{"compound": "LiF (100) on top of BaHfN₂ (001)", "method": "r2SCAN+rVV10", "work of separation [J/m²]": 0.542, "shortest distance across [Å]": 2.17, "interface dipole [eV]": 1.03}
{"compound": "BaF₂ (111) on top of Pd₃P₂S₈ (0001)", "method": "r2SCAN+rVV10", "work of separation [J/m²]": 0.0979, "shortest distance across [Å]": 2.75, "interface dipole [eV]": -0.141}
{"compound": "mercury(II) telluride (HgTe)", "space_group": "P3₂21", "method": "HSE06 with spin-orbit coupling where it matters, at 300 K", "density-of-states mass of the electrons in HSE06 [mₑ]": 0.29}
{"compound": "CsCl (110) on top of PbZrO₃ (001)", "method": "r2SCAN+rVV10", "work of separation [J/m²]": 0.462, "shortest distance across [Å]": 2.84, "interface dipole [eV]": -1.03}
{"compound": "PdInSn (001)", "space_group": "Fmmm", "method": "DFT-r2SCAN", "work function [eV]": 4.22}
{"compound": "Ir (001)/rutile-type GeO₂ (110)", "method": "r2SCAN+rVV10", "remark": "this method failed a lab check: a work of adhesion's change between two substrates", "work of separation [J/m²]": 1.69, "work of adhesion (at most twice the metal's surface energy) [J/m²]": 1.69, "contact angle [degrees]": 122}
{"compound": "P-3m1 MgBr2(0001) on R-3m Sr2NI(0001)", "method": "r2SCAN+rVV10 with HSE06 band edges", "valence offset (film less substrate) [eV]": -1.97, "conduction offset (film less substrate) [eV]": 0.686}
{"compound": "SiGe (110) contacted by Ir₂Si", "method": "DFT-r2SCAN", "interface energy [J/m²]": -0.0330}
{"compound": "Fm-3m Al(111) on Pm-3m TmIn3(111)", "method": "r2SCAN+rVV10", "work of separation [J/m²]": 1.50, "shortest distance across [Å]": 2.78, "contact potential [eV]": -0.0662}
{"compound": "Fm-3m LiF(100) on Cmc21 Cs2S3(010)", "method": "r2SCAN+rVV10 with HSE06 band edges", "valence offset (film less substrate) [eV]": -4.91, "conduction offset (film less substrate) [eV]": 4.52}
{"compound": "cubic ZnS (110) on top of KMgF₃ (100)", "method": "r2SCAN+rVV10", "work of separation [J/m²]": 0.313, "shortest distance across [Å]": 2.19, "interface dipole [eV]": 0.843}
{"compound": "P42/mnm SnO2(100) on P63mc BeO(11-20)", "method": "r2SCAN+rVV10", "work of separation [J/m²]": 0.849, "shortest distance across [Å]": 1.69, "interface dipole [eV]": 0.364}
{"compound": "Cd9O2S7", "space_group": "P-4m2", "method": "r2SCAN+rVV10", "volume [Å³ per atom]": 22.6}
{"compound": "PdCoO₂ (0001) on top of LaMg₃ (111), fit 4", "method": "r2SCAN+rVV10", "work of separation [J/m²]": 4.85, "shortest distance across [Å]": 1.98, "contact potential [eV]": 4.47}
{"compound": "Cs₂O (10-14)/Rb₂CaH₄ (001) interface", "method": "r2SCAN+rVV10 with HSE06 band edges", "valence offset (film less substrate) [eV]": 1.57, "conduction offset (film less substrate) [eV]": -0.593}
{"compound": "cubic GeTe (100) on top of AlAs (110)", "method": "r2SCAN+rVV10", "work of separation [J/m²]": 0.694, "shortest distance across [Å]": 2.53, "interface dipole [eV]": -0.925}
{"compound": "SiO2", "space_group": "Pn-3m", "observed": "SiO2 (amorphous): electronic permittivity = 2.25", "method": "DFT-r2SCAN", "electronic permittivity by r2SCAN": 3.12}
{"compound": "Y4RuAs3", "space_group": "Pm-3m", "method": "DFT-r2SCAN", "largest atomic moment [μB]": 0.92, "magnetisation [T]": 0.06, "size of the spin polarisation at Fermi level [%]": 99, "lead of parallel spins over the best other order [meV per magnetic atom]": 14}
{"compound": "KPrO₂ (10-14) on top of RbNdO₂ (10-14)", "method": "r2SCAN+rVV10", "work of separation [J/m²]": 1.41, "shortest distance across [Å]": 2.42, "interface dipole [eV]": 0.369}
{"compound": "Pm-3m CsCl(110) on P21/c Ca3WO6(10-1)", "method": "r2SCAN+rVV10", "work of separation [J/m²]": 0.601, "shortest distance across [Å]": 2.83, "interface dipole [eV]": -1.51}
{"compound": "RbSmO₂ (10-14) on top of Ga₂AsP (112) [zincblende (110)]", "method": "r2SCAN+rVV10", "work of separation [J/m²]": 0.668, "shortest distance across [Å]": 1.90, "interface dipole [eV]": -2.94}
{"compound": "SnO₂ (100) on top of SbI₃ (10-11), fit 2", "method": "r2SCAN+rVV10", "work of separation [J/m²]": 0.273, "shortest distance across [Å]": 2.25, "interface dipole [eV]": 0.569}
{"compound": "Ta₃W₂SiB₂ (101)", "space_group": "I4cm", "method": "DFT-r2SCAN", "surface energy [J/m²]": 3.37}
{"compound": "AlN (10-10) on top of Te (10-10)", "method": "r2SCAN+rVV10", "work of separation [J/m²]": 0.729, "shortest distance across [Å]": 2.07, "interface dipole [eV]": 0.172}